## amorphous In2O3, O atom (bonded to 4 In; 3.48 Å from the defect) at an O vacancy (charge +2; the missing O was bonded to 3 In; nearest metals In at 2.5 Å, In at 2.7 Å, In at 2.8 Å, In at 2.9 Å and In at 3.6 Å)
LAK on r²SCAN geometries results
remark: such values missed their lab check; a learned potential made the glass
quadrupole coupling C_Q of ¹⁷O: 2.63 MHz

## oxygen vacancy (V_O) close to the interface between amorphous HfO$_{2}$ and amorphous InGaZn$_{4}$O$_{7}$, 2.7 Å into the amorphous InGaZn4O7 from interface 1, at a site bonded to 1 Ga + 3 Zn
DFT-r2SCAN results
remark: one site in one model; a metastable level in HSE06; the glass itself may hold the carrier; the same calculation in HSE06 missed its lab check
transition level above valence band of amorphous InGaZn4O7 (+1/0): 1.27 eV

## Si(111), with one H on each top Si atom, reaction Si-H* + Si2Cl6 → Si-Si(SiCl3)Cl2* + HCl (ligand exchange on a hydrogen-ended surface; SiCl3 = trichlorosilyl), 1.15 nm² cell
rev-vdW-DF2//r²SCAN+rVV10 results
remark: not checked against measurements
adsorption energy before reaction (negative if bound): -0.37 eV
reaction energy (from the separated reactants to the separated products): 0.39 eV
reaction energy (from the separated reactants to the adsorbed products, before desorption): 0.17 eV
desorption energy of the gaseous product: 0.22 eV

## surface reaction CH$_{4}$_ads → CH$_{3}$_ads + H_ads on Ir(111) with 7.8 × 10¹⁴ cm⁻² of preadsorbed CH, 1.03 nm² cell
rev-vdW-DF2 results
remark: this method missed its lab check on clean surfaces' barriers
activation barrier from the adsorbed reactant: 1.06 eV
reverse activation barrier from the separately adsorbed products: 0.78 eV
energy of the transition state relative to the gas-phase reactant: 0.89 eV
energy of the transition state less that on the clean surface, both relative to the gas: 0.45 eV

## low-density amorphous InGaZnO$_{4}$ (5.53 g/cm³), H atom (of a hydroxyl; nearest O at 0.971 and 2.37 Å; its O has Zn at 2.19 Å (which has 4 O), In at 2.20 Å (5 O), In at 2.28 Å (6 O)) at an O vacancy holding two H (charge +2; as one H on metal and a hydroxyl; the missing O was bonded to 1 In and 2 Ga; nearest metals Ga at 1.7 Å, In at 2.2 Å, Ga at 2.5 Å, Zn at 3.0 Å and Ga at 3.5 Å)
LAK on r²SCAN geometries results
remark: such values missed their lab check, which had only other elements; a learned potential made the glass
quadrupole coupling C_Q of ²H: 0.287 MHz
field-gradient asymmetry η: 0.04

## NiAl [Pm$\bar{3}$m], O atoms randomly occupying interstitial sites, 6.1 per 100 lattice sites, atoms at rest, averaged over directions
r²SCAN + Kubo-Greenwood on PBEsol geometries results
remark: not checked against measurements; not fully relaxed
residual resistivity: 69.4 μΩ cm
residual resistivity per defect concentration: 11 μΩ cm per % of sites

## single Sb-for-Si substitution in the terminating Co/Si plane of CoSi(100)
RPBE on rescaled rev-vdW-DF2 geometries results
remark: the same calculation in rev-vdW-DF2 missed its lab check on pure metals; the clean slab may be magnetic
substitution energy (Sb taken from gaseous SbH3 minus 3/2 H2, Si returned to solid Si): -1.06 eV

## HF$_{2}$⁻-mediated Hf–O bond breaking with NH$_{4}$⁺ participation in the HfO$_{2}$ model compound Hf(OH)$_{3}$-OHf(OH)$_{3}$ in water, 3 further explicit waters, etchant at 1 mol/L, its parts already together, a path on which the metal first binds the new group
PBE0-D3(BJ)/SMD//B3LYP-D4 results
remark: this method missed its lab check; the change with temperature is unreliable; the metal has fewer neighbors than in many solids, so may react far more easily than its film; the metal may hold too few waters; ωB97M-V's barriers on metals are below measured ones; forms with a further bridge, which can be much lower, were left out
log10 of the Eyring rate per bond in s⁻¹ (80 °C, 1 mol/L of preassociated etchant): 1.9

## gaseous GeEtCl2, name: dichloro(ethyl)germanium
B2GP-PLYP-D3(BJ)//ωB97X-D3(BJ) results
remark: not checked against measurements
vertical ionization energy: 8.52 eV
adiabatic ionization energy: 7.50 eV
vertical electron affinity: 1.94 eV
adiabatic electron affinity: 2.80 eV
anion vertical detachment energy: 3.36 eV

## near-interface Ge dangling bond backed by three Ge, Al$_{2}$O$_{3}$ on Ge(001), 0.3 Å into the Ge from interface 1, the upper (001) face of Ge against Al2O3
DFT-HSE06 results
remark: one site in one model; one charge is only metastable; includes a wider rearrangement of the stack; this method failed its lab check on Si and SiC
transition level above valence band of Ge (+1/-1): 0.88 eV
transition level below conduction band of Ge (+1/-1): -0.22 eV
transition level above valence band of amorphous Al2O3 (+1/-1): 3.16 eV
transition level below conduction band of amorphous Al2O3 (+1/-1): 2.28 eV

## rutile-structured TiO$_{2}$ with Ti-site co-substitution of 1 Al and 1 Ta per 8-f.u. supercell, lowest arrangement found, (001) film at 0% biaxial strain, space group Cm, the ideal rutile cell's axes a ≤ b, single domain at 0 K and fixed strain
r²SCAN+rVV10 with PBEsol's Born charges and ε∞ results
remark: this method missed its lab check; the cell is polar, so this may be a frozen ferroelectric's response; undoped rutile TiO2 comes out much too soft
mean static permittivity: 107
static permittivity normal to the film: 91.4
static permittivity along a: 114
static permittivity along b: 114
static permittivity along c: 91.4

## Cu substituting for Al at the (112)[1-10] symmetric tilt grain boundary in θ-CuAl2, one antisite atom per 0.83 nm²
RPBE results
remark: not checked against measurements; the fracture surfaces are metastable
Rice-Wang change in the work of separation per antisite atom (negative if embrittling) (antisite atom left where the cleavage finds it): 0.36 eV

## clean (110) facet of W, NH3 adsorbed on a full inhibitor layer of acetic acid (bound by AcOH → C2H3O2* + ½ H2; 7.4 per nm²), 1.48 nm² cell, gas at 10 Pa
transition-state theory on optB88-vdW//r²SCAN+rVV10 results
remark: r2SCAN+rVV10 missed its lab check on layers' densities and losses
log10 of the equilibrium fractional coverage by the intact molecule, ignoring reactions (250 °C): -7.8

## amorphous InGaZnO_x (In/Ga/Zn molar ratio 1/3/2), In atom (bonded to 6 O; 2.82 Å from the defect) at an O vacancy holding two H (charge +2; as one H on metal and a hydroxyl; the missing O was bonded to 1 In, 1 Ga and 2 Zn; nearest metals Ga at 1.7 Å, Zn at 2.1 Å, Zn at 2.3 Å, In at 2.8 Å and Ga at 3.5 Å)
DFT-r2SCAN results
remark: such values missed their lab check, which had only other elements; a learned potential made the glass
quadrupole coupling C_Q of ¹¹⁵In: 376 MHz
field-gradient asymmetry η: 0.40

## SrTiO$_{3}$ in its perovskite form, (111) film at +2% biaxial strain, space group Cc, pseudocubic axes a ≤ b ≤ c
PBEsol on r²SCAN+rVV10 geometries results
remark: not checked against measurements; functionals give different space groups
mean Born effective charge of Sr along a: 2.55 e
mean Born effective charge of Sr along b: 2.55 e
mean Born effective charge of Sr along c: 2.55 e
mean Born effective charge of Ti along a: 6.55 e
mean Born effective charge of Ti along b: 6.68 e
mean Born effective charge of Ti along c: 6.71 e

## the gas-phase oxidative addition Ru(chd)(CO)2 + HI → RuH(chd)I(CO)2, chd: 1,3-cyclohexadiene
ωB97X-D3(BJ) results
remark: a species has a lower, rearranged form; the path may end in a higher isomer of the product
reaction entropy at 298 K and 1 bar: -162.9 J/(mol K)
zero-point contribution to the reaction enthalpy: 12.7 kJ/mol